Computed values

| crystal | space group | case | method | remark | result |
|---|---|---|---|---|---|
| α-Hf | - | under biaxial strain of +1% in the (10-10) plane | r2SCAN | - | average DOS within approximately ±0.2 eV of the Fermi level 0.683 states/eV per atom; ⟨v_F⟩ 4.492 10⁵ m/s; Drude ħω_p (rms average over x, y and z) 4.196 eV; (ρλ)_avg over directions 14.43 10⁻¹⁶ Ω m²; strain energy 2.919 meV atom⁻¹; mean in-plane stress σ_∥ (positive = tensile) 1.993 GPa |
| tetragonal Ta4WNb | P4/mmm, tetragonal | - | HSE06 | - | average DOS within approximately ±0.2 eV of the Fermi level 0.960 states/eV per atom |
| tetragonal SrGa2B2N | I4/mmm, tetragonal | - | AM05 | - | average DOS within approximately ±0.2 eV of the Fermi level 0.203 states/eV per atom |
| monoclinic Ba2LaZrO6 | C2/m, monoclinic | at p = 4 GPa | SCAN+rVV10 | - | average DOS within approximately ±0.2 eV of the Fermi level 0.895 states/eV per atom |
| orthorhombic WCoRu | Imm2, orthorhombic | - | optB88-vdW | - | average DOS within approximately ±0.2 eV of the Fermi level 1.368 states/eV per atom; ⟨v_F⟩ 2.714 10⁵ m/s; spin polarisation near the Fermi level -17.76 %; maximum atom-resolved spin moment 0.787 Bohr magnetons |
| cubic PtNiSi | F-43m, cubic | at the lattice parameters of PtPdSi | PBEsol | doubtful | average DOS within approximately ±0.2 eV of the Fermi level 0.584 states/eV per atom; ⟨v_F⟩ 5.179 10⁵ m/s; maximum atom-resolved spin moment 0.000 Bohr magnetons |
| cubic TiTaNbIr | F-43m, cubic | (001) biaxial strain, ε_∥ = -1.5%, ε_⊥ = 0 | r2SCAN+SOC | - | average DOS within approximately ±0.2 eV of the Fermi level 0.692 states/eV per atom; ⟨v_F⟩ 3.752 10⁵ m/s; strain energy 11.82 meV atom⁻¹; mean in-plane stress σ_∥ (positive = tensile) -8.179 GPa |
| tetragonal HfPdNi2Ge2 | P4mm, tetragonal | under biaxial strain of +3% in the (001) plane | LDA | - | average DOS within approximately ±0.2 eV of the Fermi level 0.891 states/eV per atom; strain energy 9.903 meV atom⁻¹; mean in-plane stress σ_∥ (positive = tensile) 3.804 GPa |
| hexagonal Lu4SnN2S | P-6m2, hexagonal | at the lattice parameters of Sc4SnN2S | AM05 | - | average DOS within approximately ±0.2 eV of the Fermi level 0.245 states/eV per atom |
| rhombohedral TiNb2B6 | R-3m, rhombohedral | - | LDA | - | average DOS within approximately ±0.2 eV of the Fermi level 0.248 states/eV per atom |
| hexagonal TaNiSi | P-6m2, hexagonal | - | PBEsol | - | average DOS within approximately ±0.2 eV of the Fermi level 0.514 states/eV per atom; ⟨v_F⟩ 2.562 10⁵ m/s |
| cubic CeAg2Cd | Fm-3m, cubic | - | PBEsol | - | average DOS within approximately ±0.2 eV of the Fermi level 2.375 states/eV per atom; ⟨v_F⟩ 1.549 10⁵ m/s; spin polarisation near the Fermi level 54.13 %; maximum atom-resolved spin moment 0.614 Bohr magnetons |
| tetragonal SrNiAlGe2 | I4mm, tetragonal | - | PBEsol | - | average DOS within approximately ±0.2 eV of the Fermi level 0.328 states/eV per atom; arithmetic mean of the Voigt and Reuss shear moduli 45.05 GPa; Young's modulus E in the Hill approximation 113.9 GPa; C11 143.1 GPa; C12 42.57 GPa; C13 53.33 GPa |
| delta-Al3Ni2 | P-3m1 | -3% uniaxial strain along [11-20], other dimensions held | r2SCAN+rVV10 | - | average DOS within approximately ±0.2 eV of the Fermi level 0.235 states/eV per atom |
| beta-Sn | I4_1/amd, tetragonal | uniaxially strained by +3% along [110], zero transverse strain | PBEsol | - | average DOS within approximately ±0.2 eV of the Fermi level 0.491 states/eV per atom; ⟨v_F⟩ 12.64 10⁵ m/s; Drude ħω_p (rms average over x, y and z) 9.000 eV; (ρλ)_avg over directions 8.428 10⁻¹⁶ Ω m²; strain energy 5.637 meV atom⁻¹; stress along the uniaxial loading direction (positive for tension) 2.189 GPa |
| tetragonal ScAg2Ga2 | I4/mmm, tetragonal | - | mBEEF | doubtful: it relaxed to a cell whose proportions differ from the given one's by over 8% | average DOS within approximately ±0.2 eV of the Fermi level 0.578 states/eV per atom |
| Ti3Mo3Sb2 | R32 | - | HSE06 | - | average DOS within approximately ±0.2 eV of the Fermi level 0.316 states/eV per atom |
| orthorhombic MoP2 | Cmc2_1, orthorhombic | under biaxial strain of -2% in the (100) plane | LDA | - | average DOS within approximately ±0.2 eV of the Fermi level 0.178 states/eV per atom; strain energy 16.12 meV atom⁻¹; mean in-plane stress σ_∥ (positive = tensile) -9.065 GPa |
| orthorhombic Fe3Se | Cmcm, orthorhombic | - | r2SCAN+rVV10 | - | average DOS within approximately ±0.2 eV of the Fermi level 0.509 states/eV per atom; spin polarisation near the Fermi level -33.86 %; maximum atom-resolved spin moment 2.997 Bohr magnetons |
| tetragonal YNi2GeP | I4mm, tetragonal | at the lattice parameters of YRu2GeP | HSE06 | - | average DOS within approximately ±0.2 eV of the Fermi level 0.328 states/eV per atom |
| VPt | P4/mmm | -1% biaxial strain in the (001) plane | LDA | - | average DOS within approximately ±0.2 eV of the Fermi level 0.697 states/eV per atom; ⟨v_F⟩ 4.675 10⁵ m/s |
| hexagonal BaNiCu | P-6m2, hexagonal | - | r2SCAN+rVV10 | - | average DOS within approximately ±0.2 eV of the Fermi level 0.600 states/eV per atom; ⟨v_F⟩ 4.058 10⁵ m/s |
| hexagonal Cu3Zn | P6_3/mmc, hexagonal | - | HSE06 | - | average DOS within approximately ±0.2 eV of the Fermi level 0.205 states/eV per atom |
| Zr2AgAl | Pmm2 | on the lattice of Zr2AgIn | LDA+SOC | - | average DOS within approximately ±0.2 eV of the Fermi level 0.795 states/eV per atom; ⟨v_F⟩ 2.848 10⁵ m/s |
| rhombohedral Ge4Sn | R3m, rhombohedral | - | r2SCAN+SOC | - | average DOS within approximately ±0.2 eV of the Fermi level 0.028 states/eV per atom |
| hexagonal ScSe | P6_3/mmc, hexagonal | - | PBEsol | - | average DOS within approximately ±0.2 eV of the Fermi level 0.667 states/eV per atom; ⟨v_F⟩ 3.735 10⁵ m/s; arithmetic mean of the Voigt and Reuss shear moduli 52.68 GPa; Young's modulus E in the Hill approximation 132.4 GPa; C11 136.0 GPa; C12 47.62 GPa |
| orthorhombic MoAlO4 | Cmmm, orthorhombic | - | HSE06 | - | average DOS within approximately ±0.2 eV of the Fermi level 0.060 states/eV per atom; arithmetic mean of the Voigt and Reuss shear moduli 152.7 GPa; Young's modulus E in the Hill approximation 382.9 GPa; ν_H 0.254; isotropic aggregate V_P 9.343 km/s; isotropic aggregate V_S 5.362 km/s |
| TiV2SiC4 | P3m1 | - | LDA | - | average DOS within approximately ±0.2 eV of the Fermi level 0.518 states/eV per atom |
| cubic InSnBi | F-43m, cubic | - | HSE06 | - | average DOS within approximately ±0.2 eV of the Fermi level 0.574 states/eV per atom; ⟨v_F⟩ 10.72 10⁵ m/s |
| Ti3Mo5 | P-4m2 | - | MS0 | - | average DOS within approximately ±0.2 eV of the Fermi level 1.142 states/eV per atom |
| tetragonal Y2SiSe | P4/mmm, tetragonal | at the lattice parameters of Sc2SiSe | MS-B86bl | - | average DOS within approximately ±0.2 eV of the Fermi level 0.186 states/eV per atom; ⟨v_F⟩ 6.198 10⁵ m/s |
| orthorhombic SnTi2O | Cmmm, orthorhombic | - | OFR2 | - | average DOS within approximately ±0.2 eV of the Fermi level 0.365 states/eV per atom; ⟨v_F⟩ 3.864 10⁵ m/s |